Simulation summary

* CsSbSe2 (P21/c), r2SCAN+rVV10 optimized structure: an optimally tuned hybrid with spin-orbit coupling theoretical smallest direct band-gap energy E_g,dir 2.52 eV